DFT results

[HSE06 on r²SCAN geometries] amorphous InGaZnO4, In atom (bonded to 6 O; 2.78 Å from the defect) at interstitial H (charge -1; as H on metal; nearest metals Zn at 1.7 Å, Zn at 1.7 Å, Ga at 2.2 Å, In at 2.8 Å and In at 3.0 Å) (remark: such values missed their lab check, which had only other elements; a learned potential made the glass; usually not the lowest form at this charge): ¹¹⁵In quadrupolar coupling constant C_Q = 182 MHz
[LAK on r²SCAN geometries] amorphous indium gallium oxide with an atomic In:Ga ratio of 3:1, In atom (bonded to 5 O; 3.73 Å from the defect) at an O vacancy holding one H (charge +1; as H on metal; the missing O was bonded to 3 In and 1 Ga; nearest metals In at 2.0 Å, In at 2.2 Å, In at 2.3 Å, Ga at 2.9 Å and In at 3.7 Å) (remark: such values missed their lab check, which had only other elements; a learned potential made the glass): ¹¹⁵In quadrupolar coupling constant C_Q = 320 MHz